When a surface Al atom (bonded to 3 O, and to C of the adsorbate; 0.4 Å above the adsorbate-free surface's top heavy atom) beside intact adsorbed GaEt3 on clean (0001)-oriented α-Al₂O₃ surface (θ = 0.73 nm⁻²) is calculated with r2SCAN ΔSCF on r2SCAN+rVV10 geometries (remark: its lab check passed, but had no case like this; its calibration, in a metal, may not carry over; at best metastable, as a reacted form is lower), the EB(Al 2p3/2) (adsorbate-free surface E_vac = 0, calibrated to one experimental line) is 78.37 eV. We ran PBEsol ΔSCF on r2SCAN+rVV10 geometries on a surface Al atom (bonded to 9 Al, and to Cl of the adsorbate; 0.1 Å above the adsorbate-free surface's top heavy atom; one of 2 alike) beside intact adsorbed BCl3 on bare Al(111) (coverage 0.91 per nm²) (remark: its lab check passed, but had no case like this) and found that its Al 2p3/2 core-electron binding energy (CEBE) from EF on a scale anchored to one measured line is 73.03 eV and its Al 2p3/2 chemical shift referenced to the substrate's own Al 2p3/2 line is 0.39 eV. When a surface Al atom (bonded to 6 Ni and 2 Al, and to Cl of the adsorbate; 0.2 Å above the adsorbate-free surface's top heavy atom; one of 2 alike) beside intact adsorbed InCl3 on bare NiAl(110) (coverage 1.08 per nm²) is calculated with PBEsol ΔSCF on r2SCAN+rVV10 geometries (remark: its lab check passed, but had no case like this; its calibration, in a metal, may not carry over), the Al 2p3/2 core-electron binding energy (CEBE) from EF on a scale anchored to one measured line is 72.92 eV. We ran r2SCAN ΔSCF on r2SCAN+rVV10 geometries on a surface Al atom (bonded to 3 N, and to N of the adsorbate; 0.1 Å below the adsorbate-free surface's top heavy atom) beside intact adsorbed aniline on bare AlN(10-10) (coverage 1.08 per nm²) (remark: its lab check passed, but had no case like this; its calibration, in a metal, may not carry over) and found that its EB(Al 2p3/2) (adsorbate-free surface E_vac = 0, calibrated to one experimental line) is 77.86 eV. When an Al atom (bonded to O and 2 C, and to Si of the surface) of intact adsorbed AlMe2(OiPr) on bare Si(100), with buckled dimers (p(2×2)) (coverage 0.85 per nm²) is calculated with HSE06 ΔSCF on r2SCAN+rVV10 geometries (remark: its lab check passed, but had no case like this; its calibration, in a metal, may not carry over; at best metastable, as a reacted form is lower), the EB(Al 2p3/2) (adsorbate-free surface E_vac = 0, calibrated to one experimental line) is 77.74 eV. When an Al atom (bonded to O and 2 C, and to N of the surface) of intact adsorbed AlMe2(OiPr) on (0001)-oriented β-Si₃N₄ with surface concentrations of 6.0 × 10¹⁴ NH₂/cm² and 6.0 × 10¹⁴ NH/cm² (θ = 0.67 nm⁻²) is calculated with PBEsol ΔSCF on r2SCAN+rVV10 geometries (remark: its lab check passed, but had no case like this; its calibration, in a metal, may not carry over), the EB(Al 2p3/2) (adsorbate-free surface E_vac = 0, calibrated to one experimental line) is 76.53 eV. We ran PBEsol ΔSCF on r2SCAN+rVV10 geometries on an Al atom (bonded to 3 C, and to 2 Ni of the surface) of intact adsorbed AlEt3 on NiSi(010) (clean surface, Pnma indexing, b = shortest axis) (θ = 0.89 nm⁻²) (remark: its lab check passed, but had no case like this; the thin slab distorts; the surface is metastable, as it has a lower form; its calibration, in a metal, may not carry over; at best metastable, as a reacted form is lower) and found that its Al 2p3/2 core-electron binding energy (CEBE) from EF on a scale anchored to one measured line is 72.27 eV.